Simulation summary

- YAl3O6 (C2/m): vdW-DF-cx (remark: doubtful) hole conductivity effective mass (directional harmonic mean) 1.742 m0
- MgSnZn2O4 (P-42m), +0.8% [001] uniaxial strain: DFT (PBEsol) (remark: doubtful) hole conductivity effective mass (directional harmonic mean) 1.557 m0